a shorted capacitor of tetragonal (P4mm) BaTiO3 (001) between TiC(001) electrodes, 16 cation planes thick, ending in TiO2 below and BaO above, rock-salt TiC strained to fit the film, abrupt single-domain model, polarized toward the top interface, at the interface that the polarization points toward by r2SCAN+rVV10 (remark: not checked against measurements; the electrode is strained by up to 8.2%) => 2D density of Ba(film)···Ti(electrode) close contacts 31.8 per nm², length of the shortest contact between barium in the film and titanium in the electrode 3.16 Å, mean contact distance between the film's barium and the electrode's titanium atoms 3.92 Å, 2D density of Ba(film)···C(electrode) close contacts 12.7 per nm², length of the shortest contact between barium in the film and carbon in the electrode 3.47 Å, mean contact distance between the film's barium and the electrode's carbon atoms 3.47 Å